Computed values

Compound; Symmetry; Theory; Remark; Energy of formation [eV per atom]
Ir6GaAl5; Cmmm; AM05; doubtful: it includes the strain energy of another functional's geometry; -0.84
Zr2WGe2; P4/mbm; r²SCAN+SOC; -; -0.65
Mg2HfTiN4; P1; DFT-HSE06; -; -1.54
Nb2PbO6; C2/c; DFT-PBEsol; -; -2.48
CsIF6; R-3m; DFT-r2SCAN; -; -2.07
In4Bi; C2/m; TM; doubtful: it includes the strain energy of another functional's geometry; 0.01
Ru3CuGa4; R-3m; DFT-r2SCAN; -; -0.30
Cd2MgZn3S6; Pm; PET-OMat-S (machine-learned potential); -; -0.84
CuAu5; C2/m; DFT-r2SCAN; -; -0.01
FeGa12; Im-3; SevenNet-l3i5 (machine-learned potential); -; -0.01
TiWRuCo3; R3m; RPA@r²SCAN; doubtful: it includes the strain energy of another functional's geometry; 0.02
Y4PdAu2Zn; R-3m; r²SCAN+rVV10; -; -0.79
ZrW4Se10; P-3m1; r²SCAN+rVV10; -; -0.52
Li2ZnSiS2Te2; C2; DFT-r2SCAN; -; -0.87
Cu2CdSiSe4; I-42m; DFT-r2SCAN; -; -0.48
W2NbSe4Te2; P3m1; rVV10; -; -0.35